| Crystal | Space group | System | experiment | Method | Remark | Result |
|---|---|---|---|---|---|---|
| InGaSb2 | C222 | neutral gallium-site vacancy (site 2 of 2), 36-atom cell | - | WC | - | density of states within about 0.4 eV of the Fermi level 0.433 states/eV per atom |
| La2RhSe(11-20) surface | R-3m | 4.1 Å film | - | DFT (PBEsol) | - | work function 2.94 eV |
| HfTaMn2(110) surface | P4/mmm | 8.7 Å film | - | DFT-LDA | - | work function 4.29 eV |
| Ca2Pt2In3Sn | Cm | - | - | DFT (PBEsol) | - | density of states within about 0.4 eV of the Fermi level 0.371 states/eV per atom |
| FeCo6NiPd | Cm | - | - | r2SCAN meta-GGA | - | net magnetic moment 1.66 μB per atom |
| Fe2Ni7 | P-31m | - | - | HSE06 hybrid DFT | doubtful: the cells may be in different spin or electronic states, so their differences needn't come from the stated change | net magnetic moment 1.39 μB per atom |
| LaSc3Al8 | P3m1 | niobium incorporated on the scandium sublattice (next to 12 Al, 1 La and 3 Sc), 1 in 9 | - | r2SCAN meta-GGA | - | lattice constant a 5.404 Å; lattice constant c 8.984 Å; mean distance from the doped site to its 16 nearest neighbours 3.156 Å; change in volume per atom -1.210 % |
| Mg3Ir2RhIn3 | P-62m | neutral indium on the iridium site, 27-atom cell | - | r2SCAN meta-GGA | - | density of states within about 0.4 eV of the Fermi level 0.429 states/eV per atom |
| Zr6C2N | P42/mnm | - | - | r2SCAN meta-GGA | - | volume 16.8 Å³ per atom |
| Fe3Al2Ge(10-10) surface | P6_3/mmc | 4.2 Å film | - | HSEsol | - | work function 4.30 eV |
| Sc4Ir7Ge6 | Im-3m | lanthanum incorporated on the scandium sublattice, 1 in 8 | - | r2SCAN meta-GGA | - | substitution energy 0.92 eV |
| CrAsSe(001) surface | P2_13 | 12.1 Å film | - | HSE06 hybrid DFT | - | ionization potential 5.40 eV |
| BaWO3 | Pm-3m | - | - | r²SCAN-L | - | density of states within about 0.4 eV of the Fermi level 0.374 states/eV per atom |
| Na2PtS2 | Immm | (100) surface, 10.6 Å film | - | r2SCAN meta-GGA | - | surface energy 1.31 J/m² |
| AgAl5 | P3m1 | indium incorporated on the aluminum sublattice (site 6 of 10), 1 in 40 | - | HSE06 hybrid DFT | - | substitution energy 0.75 eV |
| Y2PtAl6Ge4 | R-3m | arsenic incorporated on the germanium sublattice (7-fold site), 1 in 16 | - | PET-OMat-S (machine-learned potential) | - | substitution energy -0.36 eV |
| AlSn4 | - | (001) film, about 13 Å thick | - | SG4 | - | work function 4.13 eV |
| NaSrBi | P-62m | - | - | LAK | doubtful: it includes the strain energy of another functional's geometry | formation energy -0.77 eV per atom |
| Mg2HgZnS4(11-20) surface | P3m1 | 4.0 Å film | - | r²SCAN+SOC | doubtful: it includes the strain energy of another functional's geometry | surface energy 0.32 J/m² |
| Fr2Se(110) surface | Fm-3m | 6.0 Å film | - | GAM | - | surface energy 0.14 J/m² |
| BaTl2Cr2O8 | R-3m | neutral interstitial oxygen, 26-atom cell | - | HSE06 hybrid DFT | - | calculated gap between filled and empty levels 1.837 eV; net spin moment of the cell 2 μB; largest spin moment on one atom 1.628 μB |
| Hf2ZrPt2Se10 | Cm | - | - | r²SCAN+D3(BJ) | - | hole mass (harmonic mean over directions) 0.594 m_e; energy of mixing from Hf3Pt2Se10 and Zr3Pt2Se10 in the C2/m structure 0.229 meV/atom |
| Pd5Sn | - | slab model of the (110) surface, about 9 Å thick ({111} on the underlying cubic axes) | - | DFT (PBEsol) | - | density of states within about 0.2 eV of the Fermi level 0.828 states/eV per atom |
| K2PdNiH6 | P-3m1 | neutral K interstitial, 30-atom cell, from the pure elements | - | HSE06 hybrid DFT | doubtful: it includes the strain energy of another functional's geometry | formation energy 0.98 eV |
| Cr5P4 | I4/m | manganese incorporated on the chromium sublattice (12-fold site), 1 in 15 | - | DFT (PBEsol) | - | density of states within about 0.4 eV of the Fermi level 0.592 states/eV per atom; spin polarisation near the Fermi level -2.78 %; net spin moment of the cell 0.924 μB; largest spin moment on one atom 1.704 μB |
| Ti3CoS6 | R-3 | neutral sulfur-site vacancy, 30-atom cell | - | r2SCAN meta-GGA | - | density of states within about 0.4 eV of the Fermi level 0.577 states/eV per atom |
| Y3Pd2Zn | P-3m1 | neutral Y vacancy (next to 7 Pd, 6 Y and 1 Zn), 36-atom cell, from the pure elements | - | r²SCAN+SOC | - | formation energy 1.12 eV |
| tetragonal rutile SnO2 | - | zirconium incorporated on the tin sublattice, 1 in 16 | - | DFT (PBEsol) | - | substitution energy -4.89 eV |
| Cd5SeTe4 | Imm2 | (010) surface, 11.3 Å film | - | DFT (PBEsol) | - | electron affinity 4.12 eV |
| K2CuCoH6(11-20) surface | P-3m1 | 11.1 Å film | - | LAK | doubtful: it includes the strain energy of another functional's geometry | surface energy 0.43 J/m² |
| La2PoH4 | R-3m | neutral interstitial copper, 49-atom cell | - | r2SCAN meta-GGA | - | largest shift of a host atom 0.204 Å |
| Ti2Sn | P63/mmc | - | a = 4.65 Å (hP6) | r2SCAN meta-GGA | - | lattice constant a 4.730 Å; lattice constant c 5.621 Å |